Calculated properties

Ni2GeO4 (Fd-3m), temperature: 300 by HSE06 -> fractional four-phonon scattering rate Γ_4/Γ_tot of heat-carrying phonons at 300 K from the HSE06 Boltzmann transport equation (BTE) 3.0 %, HSE06 BTE mean free path Λ_50 at 50% thermal conductivity accumulation at 300 K 188.6 nm
Gd2O5Zr (Cmcm, No. 63), temperature: 300 by HSE06 -> fractional four-phonon scattering rate Γ_4/Γ_tot of heat-carrying phonons at 300 K from the HSE06 Boltzmann transport equation (BTE) 4.7 %, HSE06 BTE mean free path Λ_50 at 50% thermal conductivity accumulation at 300 K 67.9 nm
ScAsTe (P4/nmm), temperature: 300 by HSE06 -> fractional four-phonon scattering rate Γ_4/Γ_tot of heat-carrying phonons at 300 K from the HSE06 Boltzmann transport equation (BTE) 19.6 %, HSE06 BTE mean free path Λ_50 at 50% thermal conductivity accumulation at 300 K 7.5 nm
CrSbO4 (chromium antimonate) (Cmmm, No. 65), temperature: 300 by HSE06 -> fractional four-phonon scattering rate Γ_4/Γ_tot of heat-carrying phonons at 300 K from the HSE06 Boltzmann transport equation (BTE) 2.9 %, HSE06 BTE mean free path Λ_50 at 50% thermal conductivity accumulation at 300 K 96.6 nm
Ge3Te4 (R-3m, No. 166), temperature: 300 by HSE06+D3 -> fractional four-phonon scattering rate Γ_4/Γ_tot of heat-carrying phonons at 300 K from the HSE06 Boltzmann transport equation (BTE) 7.8 %, HSE06 BTE mean free path Λ_50 at 50% thermal conductivity accumulation at 300 K 13.7 nm
MgNi4O8 (R-3m, No. 166), temperature: 300 by HSE06 -> fractional four-phonon scattering rate Γ_4/Γ_tot of heat-carrying phonons at 300 K from the HSE06 Boltzmann transport equation (BTE) 2.8 %, HSE06 BTE mean free path Λ_50 at 50% thermal conductivity accumulation at 300 K 74.1 nm
Bi2FeGaO6 (P1), temperature: 300 by HSE06 -> fractional four-phonon scattering rate Γ_4/Γ_tot of heat-carrying phonons at 300 K from the HSE06 Boltzmann transport equation (BTE) 21.7 %, HSE06 BTE mean free path Λ_50 at 50% thermal conductivity accumulation at 300 K 17.8 nm
HfO4W (I41/amd, No. 141), temperature: 300 by HSE06 -> fractional four-phonon scattering rate Γ_4/Γ_tot of heat-carrying phonons at 300 K from the HSE06 Boltzmann transport equation (BTE) 4.6 %, HSE06 BTE mean free path Λ_50 at 50% thermal conductivity accumulation at 300 K 26.9 nm
Mg2O3V (P-3m1, No. 164), temperature: 300 by HSE06 -> fractional four-phonon scattering rate Γ_4/Γ_tot of heat-carrying phonons at 300 K from the HSE06 Boltzmann transport equation (BTE) 7.1 %, HSE06 BTE mean free path Λ_50 at 50% thermal conductivity accumulation at 300 K 25.8 nm
GaPSr (Cmcm, No. 63), temperature: 300, grain: 20 by HSE06 -> fractional four-phonon scattering rate Γ_4/Γ_tot of heat-carrying phonons at 300 K from the HSE06 Boltzmann transport equation (BTE) 4.2 %, HSE06 BTE mean free path Λ_50 at 50% thermal conductivity accumulation at 300 K 45.2 nm
Ge2Te3 (P-31m) by HSE06+D3 -> fractional four-phonon scattering rate Γ_4/Γ_tot of heat-carrying phonons at 300 K from the HSE06 Boltzmann transport equation (BTE) 5.8 %, HSE06 BTE mean free path Λ_50 at 50% thermal conductivity accumulation at 300 K 23.7 nm
Bi2NiO6 (P42/mnm, No. 136), temperature: 300 by HSE06 -> fractional four-phonon scattering rate Γ_4/Γ_tot of heat-carrying phonons at 300 K from the HSE06 Boltzmann transport equation (BTE) 4.7 %, HSE06 BTE mean free path Λ_50 at 50% thermal conductivity accumulation at 300 K 56.6 nm
MnWO4 (P2/c), temperature: 300 by HSE06 -> fractional four-phonon scattering rate Γ_4/Γ_tot of heat-carrying phonons at 300 K from the HSE06 Boltzmann transport equation (BTE) 6.1 %, HSE06 BTE mean free path Λ_50 at 50% thermal conductivity accumulation at 300 K 13.1 nm
Ag3Ge3P6Sn2 (I-43m, No. 217) by HSE06 -> fractional four-phonon scattering rate Γ_4/Γ_tot of heat-carrying phonons at 300 K from the HSE06 Boltzmann transport equation (BTE) 17.5 %
As2In2Sr (P63/mmc, No. 194), temperature: 300 by HSE06 -> fractional four-phonon scattering rate Γ_4/Γ_tot of heat-carrying phonons at 300 K from the HSE06 Boltzmann transport equation (BTE) 7.3 %, HSE06 BTE mean free path Λ_50 at 50% thermal conductivity accumulation at 300 K 30.0 nm
aluminate sodalite Al6Ca4O12S by HSE06 -> fractional four-phonon scattering rate Γ_4/Γ_tot of heat-carrying phonons at 300 K from the HSE06 Boltzmann transport equation (BTE) 12.8 %